{"compound": "bimolecular gas-phase abstraction step H + SiH₃N(CH₃)₂ → SiH₂N(CH₃)₂ + H₂", "method": "ωB97X-D3(BJ)", "reaction entropy at 298 K and 1 bar [J/(mol K)]": 16.3, "zero-point contribution to the reaction enthalpy [kJ/mol]": 1.4}
{"compound": "N₂O adsorbate on non-crystalline Al₂O₃ with an areal density of 7.2 OH groups per nm²", "system": "coverage 0.90 per nm², intact", "method": "r²SCAN+rVV10", "remark": "one small patch, and a learned potential made the glass; the surface is metastable, as it has a lower form", "shortest hydrogen bond (O-H···N, from the surface's H to the acceptor) [Å]": 2.22, "largest change in N-N bond length on adsorption [Å]": -0.003, "largest change in N-O bond length on adsorption [Å]": -0.001}
{"compound": "t-WSi₂(110)/Si-terminated 3C-SiC(111) coincidence interface containing interstitial F", "system": "one solute atom per 0.71 nm², matched at 4:9 surface cells, rotated by 0.2°, SiC strained by -1.7% and -2.5%", "method": "DFT (r2SCAN)", "remark": "this method missed its lab check; an idealized interface, with no sites tried inside the SiC", "Rice-Wang change in the work of separation per solute atom (negative if embrittling) (solute on the WSi2 fracture surface) [eV]": -2.10, "change in the work of separation per area (solute on the WSi2 fracture surface) [J/m²]": -0.47}
{"compound": "surface reaction Zn(C₂H₅)(ads) + H(ads) → Zn(ads) + C₂H₆(ads) on Ir(111)", "method": "rev-vdW-DF2", "remark": "this method missed its lab check", "activation barrier from the separately adsorbed reactants [eV]": 1.02}
{"compound": "vacant O site in amorphous In–Ga–Zn oxide (In:Ga:Zn = 2:1:3)", "system": "162-atom sample no. 3, Fermi level at the conduction band minimum, against ½O2", "method": "HSE06 (relaxed in HSE06)", "remark": "a learned potential made the glass; not checked against measurements; corrected for the glass's own relaxation", "formation energy at the most stable site (charge +2) [eV]": 1.48}
{"compound": "Ti₃Si", "space_group": "P4₂/n", "method": "RPBE//rev-vdW-DF2", "energy of formation [eV/atom]": -0.49}
{"compound": "wurtzite-structure GaN with 25% of its cation sites occupied by Sc", "system": "(0001) film at +2% biaxial strain, one quasi-random Ga36Sc12N48 cell", "method": "DFT-PBEsol", "remark": "not checked against measurements", "static permittivity perpendicular to c (at fixed strain)": 11.53, "static permittivity along c (at fixed strain)": 14.52}
{"compound": "alpha-quartz SiO₂", "system": "diffusion of interstitial hydrogen, path: the lowest for long-range travel along one line, charge -1", "method": "DFT (r2SCAN)", "remark": "a rival form or path lies close; not checked against measurements", "migration barrier at a hydrostatic volume change of -1.5% [eV]": 0.285, "migration barrier at a hydrostatic volume change of +1.5% [eV]": 0.323, "migration barrier at -2% biaxial strain in the (001) plane [eV]": 0.234, "migration barrier at +2% biaxial strain in the (001) plane [eV]": 0.392, "migration barrier at -1% strain under uniaxial stress along [100] in the most favourable orientation [eV]": 0.298, "migration barrier at +1% strain under uniaxial stress along [100] in the most favourable orientation [eV]": 0.353}
{"compound": "bare NiAl(110)", "system": "aniline adsorbed, 0.92 nm² cell", "method": "transition-state theory on rev-vdW-DF2//r²SCAN+rVV10", "remark": "not checked against measurements", "Arrhenius activation energy of molecular desorption (250 °C) [eV]": 0.86, "log10 of the rate constant of molecular desorption in s⁻¹ (150 °C)": 7.2, "log10 of the rate constant of molecular desorption in s⁻¹ (250 °C)": 9.2, "log10 of the rate constant of molecular desorption in s⁻¹ (350 °C)": 10.5, "log10 of the rate constant of molecular desorption in s⁻¹ (450 °C)": 11.4}
{"compound": "isolated Sc⁰–Bi⁰ atom pair", "system": "lowest electronic state found, head-on collision, by centre-of-mass energy", "method": "scalar-relativistic LDA", "remark": "not checked against measurements; lacks spin-orbit coupling, which matters here", "distance of closest approach (at 1 eV) [Å]": 1.971, "distance of closest approach (at 3 eV) [Å]": 1.891, "distance of closest approach (at 10 eV) [Å]": 1.713, "distance of closest approach (at 30 eV) [Å]": 1.473, "distance of closest approach (at 100 eV) [Å]": 1.171}
{"compound": "GeCl + Br⁻ channel of DEA to gaseous GeClBr", "method": "PBE0-D3(BJ)//ωB97X-D3(BJ)", "remark": "not checked against measurements", "thermochemical threshold energy at 0 K [eV]": 0.24}
{"compound": "reaction Ru(C6H6)(chd)(g) + 31/2 O2(g) → Ru(s) + 12 CO2(g) + 7 H2O(g)", "system": "chd: 1,3-cyclohexadiene", "method": "rev-vdW-DF2", "remark": "this method missed its lab check, putting depositions too far uphill", "electronic reaction energy [eV]": -65.15, "reaction free energy with each gas at 1 bar (200 °C) [eV]": -66.23, "reaction free energy with each gas at 1 bar (300 °C) [eV]": -66.54, "reaction free energy with each gas at 1 bar (400 °C) [eV]": -66.86}